First-principles data

With HSE06 on r2SCAN geometries, we obtain for an O atom (bonded to 2 In and 1 Ga; 2.84 Å from the defect) at an O vacancy holding one H (charge -1; as H on metal; the missing O was bonded to 2 Ga and 1 Zn; nearest metals Zn at 1.7 Å, Ga at 1.7 Å, Ga at 2.9 Å, Ga at 3.5 Å and In at 3.8 Å) in amorphous InGaZnO4 of low density (4.75 g/cm³) (remark: such values missed their lab check; a learned potential made the glass; metals trap two of the electrons, and in HSE06 such forms are almost never as stable as charge +1) a quadrupole coupling C_Q of ¹⁷O of 5.76 MHz.